First-principles data

compound & space group & method & avg. NN distance at the Sb site (6 neighbors) [Å] \\
\hline
ordered Sb$_{2}$S$_{0.5}$Se$_{2.5}$ & C2/m & r2SCAN meta-GGA & 2.906 \\
Sb$_{4}$S$_{2}$TeSeCl$_{4}$ & Cm & HSE06+D3 & 2.862 \\